Computed values

GGA-PBEsol predicts that the (001) surface plane of monoclinic ruthenium nickel silicide (RuNiSi2) (P21) (4.6 Å film) has a surface energy of 2.07 J/m².
LDA gives Ge-site Sb (Sb_Ge) (site 3 of 4) in orthorhombic ordered Si0.5Ge0.5 (Pmm2) (1 in 12) a lattice constant a of 3.919 Å, a lattice constant b of 11.79 Å, a lattice constant c of 5.499 Å, a mean distance from the doped site to its 4 nearest neighbours of 2.584 Å and a change in volume per atom of 1.872 %.